Computed values

[r²SCAN+rVV10] PCl3 adsorbed on the bare (111) facet of Cu, molecular adsorbate, areal density 1.14 nm⁻² (remark: at best metastable, as a reacted form is lower in r2SCAN+rVV10): net Bader charge on the adsorbate = -0.09 e, work function change on adsorption = -0.27 eV
[HSE06 ΔSCF on r²SCAN geometries] 4H-silicon carbide, defect pair of germanium substituting for silicon and a vacant carbon site, 4H polytype, charge +2, on the C site with 4 Si at 1.89 Å and the Si site with 4 C at 1.89 to 1.90 Å, atom: Si with 3 C at 1.85 Å, 2.0 Å from the defect (remark: such values missed their lab check; the frozen core may make Si's shifts 10 to 20% too large): core-level Si 2p binding-energy shift (relative to the same site in the perfect crystal) = 1.11 eV, core-level Si 2p binding-energy shift (relative to the mean over Si's sites in the perfect crystal) = 1.13 eV
[PBEsol on HSE06 geometries] bixbyite indium oxide, copper substituting for indium, charge 0, spin 1, on the In site with 6 O at a mean 2.18 Å, about S6 symmetry, nucleus: In with 6 O at 2.18 to 2.19 Å, 5.07 Å from the atom with the most spin, mean of 6 alike (remark: the isotropic part lacks core polarization): isotropic ¹¹⁵In hyperfine coupling a = -2.94 MHz, axial ¹¹⁵In hyperfine coupling b (A∥ = a + 2b) = 0.10 MHz
[PBEsol ΔSCF on r²SCAN+rVV10 geometries] dehydrated amorphous SiO2 with strained, exposed Si sites and 1.4 free OH/nm², O atom (in C3H6O; bonded to C, and to Si of the surface) of reacted acetone (inserted into a surface Si-O bond), adsorbed at a surface density of 0.69 × 10¹⁴ per cm² (remark: not checked against measurements; one small patch, and a learned potential made the glass; the surface is metastable, as it has a lower form; other products may be lower): core-level O 1s binding-energy shift (relative to O bonded to C in gaseous acetone) = 0.10 eV
[ωB97M-V/SMD//B3LYP-D4 with 12 explicit outer waters] aqueous deprotonation reaction [Cd(HO2)(H2O)5]⁺ → [Cd(H2O2)(OH)2(H2O)3] + H⁺, ligand, in any protonation state: peroxide (remark: this method missed its lab check; the method's mean absolute error on like measurements is 1.6 log units; a species often fell apart among outer waters): pKa at 25 °C = 10.0, standard Gibbs energy of reaction at 25 °C = 56.9 kJ/mol
[HSE06 at r²SCAN's lattice] wurtzite AlN (space group P63mc), Ge on Al's site next to Si on Al's site, charge 0, Cs symmetry, local vibrational mode: the only one, mainly a stretch of N-Si: harmonic wavenumber = 975 cm-1
[r²SCAN+rVV10] polar orthorhombic (Pca21) Hf0.5Zr0.5O2 with Gd on 3.12% of the cation sites and F on 1.56% of the anion sites, stress-free, one quasi-random Zr16Hf15GdO63F cell, uniform polarization reversal through the tetragonal structure (remark: 4f levels left out): volume per cation site (at the transition state) = 33.81 Å³, computed band gap (at the transition state) = 4.82 eV
[r²SCAN] Ge2 La1 Pd2 (space group I4/mmm): lattice constant a = 4.387 Å, lattice constant c = 10.122 Å [experimental value: a = 4.338, c = 10.063 Å (CeAl2Ga2 type)]
[PBE0-D3(BJ)//ωB97X-D3(BJ)] electron ionization of gaseous TiH with loss of a neutral hydrogen atom to leave Ti⁺ + 2e⁻ (remark: not checked against measurements): thermochemical threshold energy at 0 K = 8.97 eV
[LAK on r²SCAN geometries] a-InGaZnO4 model prepared by cooling at 3 K/ps, O atom (neighbours In at 2.19 Å (which has 5 O), In at 2.21 Å (5 O), In at 2.23 Å (5 O), In at 2.32 Å (6 O); 2.64 Å from the defect) at an O vacancy (charge +1; the missing O was bonded to 2 In and 1 Zn; nearest metals Zn at 1.9 Å, In at 2.0 Å, In at 2.0 Å, Ga at 3.3 Å and Zn at 3.6 Å) (remark: not checked against measurements; a learned potential made the glass; this form is never the stable one in HSE06): isotropic ¹⁷O hyperfine coupling = -106 MHz, principal ¹⁷O hyperfine value (smallest in size) = -93.0 MHz, principal ¹⁷O hyperfine value (middle in size) = -93.0 MHz, principal ¹⁷O hyperfine value (largest in size) = -132 MHz
[r²SCAN ΔSCF on r²SCAN+rVV10 geometries] pristine rhodium (111) substrate, C atom (bonded to O and 2 C, and to Rh of the surface; C-O 1.37 Å, C-C 1.47 to 1.52 Å, C-surface Rh 2.12 Å) of intact adsorbed hexafluoroacetylacetone (enol), adsorbed at a surface density of 1.01 × 10¹⁴ per cm² (remark: not checked against measurements): core-level C 1s binding-energy shift (relative to C bonded to O and 2 C in gaseous Hhfac, 1.23, 1.43 and 1.54 Å from its heavy neighbours, after adding the adsorbate-free surface's work function) = -3.99 eV, initial-state part of the C 1s shift (relative to C bonded to O and 2 C in gaseous Hhfac, 1.23, 1.43 and 1.54 Å from its heavy neighbours, after adding the adsorbate-free surface's work function) = -0.78 eV, final-state (screening) part of the C 1s shift (relative to C bonded to O and 2 C in gaseous Hhfac, 1.23, 1.43 and 1.54 Å from its heavy neighbours, after adding the adsorbate-free surface's work function) = -3.21 eV
[B2GP-PLYP-D3(BJ)//ωB97X-D3(BJ)] cleavage of the WO2–S bond in gas-phase WO2S (remark: not checked against measurements): bond dissociation energy at 0 K = 4.65 eV
[HSE06 on r²SCAN geometries] amorphous In-Ga-Zn-O (In:Ga:Zn = 5:1:6), In atom (bonded to 6 O; 3.87 Å from the defect) at interstitial H (charge -1; as H on metal; nearest metals Zn at 1.7 Å, Zn at 1.8 Å, In at 2.6 Å, In at 2.9 Å and Ga at 3.0 Å) (remark: such values missed their lab check, which had only other elements; a learned potential made the glass; usually not the lowest form at this charge): quadrupole coupling C_Q of ¹¹⁵In = -223 MHz
[r²SCAN+rVV10] otherwise clean 2×2 adatom reconstruction of Si(111), reaction CH3* + H* → CH4(g) (recombinative desorption) at an adatom and the nearest rest atom (Si-CH3 and Ge-H), surface supercell of 1.54 nm²: zero-point correction to the activation barrier = -0.17 eV, zero-point correction to the reaction energy (to the separated products) = 0.00 eV
[r²SCAN] glassy Ga2O3, O atom (bonded to 3 Ga; 2.26 Å from the defect) at interstitial H (charge +1; as a hydroxyl; nearest metals Ga at 2.3 Å, Ga at 2.3 Å, Ga at 2.8 Å, Ga at 2.8 Å and Ga at 3.2 Å) (remark: such values missed their lab check; a learned potential made the glass): quadrupole coupling C_Q of ¹⁷O = 3.61 MHz, field-gradient asymmetry η = 0.60
[PBEsol + Landauer transport] hcp Ru(0001) / 4 atomic planes of hcp Re(0001) / hcp Ru(0001) junction, stacking listed from the bottom, up to 1.3% strain, close-packed rows aligned (remark: the same calculation in r2SCAN missed its lab check on sharp joins of pure metals; an idealized interface): specific resistance = 0.439 fΩ m², mean electron reflection probability = 41.9 %, Landauer conductance per area = 0.9549 ×10¹⁵ S/m²
[RPBE//rev-vdW-DF2] formation of MoO(NH3)* and Cl* from MoO(NH3)Cl* on the Mo/N-terminated β-Mo2N(001) slab (remark: this method puts whole depositions too far uphill): reaction energy (each species adsorbed separately) = 0.62 eV
[HSE06] diamond-cubic germanium, defect pair of arsenic at a substitutional site and phosphorus at a substitutional site, lowest formation energy configuration for each q (remark: the pair may not be bound): transition level above valence band (+2/+1) = 0.20 eV, pressure coefficient of the transition level's height above the valence band (+2/+1) = 7 meV/GPa, pressure coefficient of the transition level's depth below the conduction band (+2/+1) = 44 meV/GPa
[RPBE on r²SCAN geometries] substitutional Ag on the Hf site in amorphous Hf41Si11N48, mean value over the sites sampled (remark: not checked against measurements; a learned potential made the glass; some hops differ from the host atom's; sites were chosen for an easy hop of the host's atom): binding energy to a neighbouring Hf vacancy (positive if they attract) = -0.37 eV
[harmonic transition-state theory on r²SCAN+rVV10//rev-vdW-DF2] reaction Ni(Me-amd)* → Ni* + Me-amd* on Al/Ni-terminated NiAl(110) precovered with 4.3 CN per nm², 0.94 nm² cell, Me-amd: N,N'-dimethylacetamidinate (remark: the same calculation in rev-vdW-DF2 missed its lab check on clean surfaces' barriers; the surface itself rearranges; the saddle has no imaginary mode on a rigid slab; the layer rearranges into a higher form than its reference, and a lower one may exist; the search may have missed a lower arrangement of the layer): log10 of the forward rate constant in s⁻¹ (200 °C) = 9.8, log10 of the forward rate constant in s⁻¹ (300 °C) = 10.2, log10 of the forward rate constant in s⁻¹ (400 °C) = 10.5
[transition-state theory on ωB97M-V//r²SCAN+rVV10] amorphous Si3N4 with 4.3×10¹⁴ cm⁻² NH2 and 4.3×10¹⁴ cm⁻² NH, reaction [C6H5S]* + MoO2Cl2 → Cl* + [C6H5S]MoO2Cl at a full inhibitor layer of benzenethiol (bound by PhSH + NH2* → C6H5S* + NH3; 3.4 per nm²), lateral cell area 1.16 nm², under 10 Pa of gas (remark: not checked against measurements; its edge-sharing tetrahedra may be unusually reactive; one patch of a glass that a learned potential made; the slab has a lower form; with estimated vibrations): log10 of the rate constant of the reaction from the adsorbed state in s⁻¹ (400 °C) = -1.3
[r²SCAN+rVV10] freestanding (101)-oriented HfO2 thin film 8 cation layers thick, cut from the ferroelectric orthorhombic Pca2_1 phase, 36 Å² surface cell with 1 O chemisorbed on each side in a peroxide configuration, polar along [001] (remark: not checked against measurements): energy of the crystal that it was cut from relative to the bulk monoclinic (P21/c) phase = 44.8 meV per cation
[HISS] Si dangling bond (back-bonded to two Ge and one O) near the HfO2/SiO2/Si0.75Ge0.25(001) interface with Si0.75Ge0.25 strained to Si, 0.4 Å into the Si0.75Ge0.25 from interface 4, the lower (001) face of Si0.75Ge0.25 against SiO2, total charge 0, reaction: among the atoms of Si-H + HCl, a step that breaks Si-H, O-H and Hf-Cl and forms Si-Cl and H-H (remark: one path at one site in one model; the products have a lower arrangement; not checked against measurements): reaction energy (final less initial state) = 1.28 eV
[r²SCAN + Boltzmann transport with electron-phonon scattering] rock-salt zirconium nitride (remark: this method missed its lab check; the phonons aren't converged): phonon-limited resistivity at 295 K = 14.2 μΩ cm, electron mean free path at 295 K, as ρλ over the phonon-limited resistivity = 4.70 nm